La₄PtNiPd₂ (Pmm2) by LDA (VWN) (remark: doubtful: it includes the strain energy of another functional's geometry) → mixing enthalpy with respect to Pmm2 La₄PtPd₃ and Pmm2 La₄PtNi₃ 7.263 meV atom⁻¹